Simulation summary

SCAN+rVV10 gives Cs4Na4Po3Te (I4mm) (remark: doubtful: it includes the strain energy of another functional's geometry) a formation energy referenced to the P4/nmm phases of CsNaPo and CsNaTe of 0.688 meV atom⁻¹.